Task: estimate the r²SCAN+rVV10 result for a surface Ir atom (bonded to H and 9 Ir, and to Se of the adsorbate; 0.1 Å above the adsorbate-free surface's top heavy atom) beside reacted H2Se (split into Se (on Ir) and 2 × H (on Ir)) on Ir(111) (clean surface) (adsorbate coverage of 0.98 per nm²) (remark: other products may be lower).
Answer: internuclear distance of the iridium-hydrogen bond 1.88 Å, smallest bonded Ir–Ir distance 2.69 Å, d_max(Ir–Ir) 2.82 Å and Ir–Se(ads) bond length 2.45 Å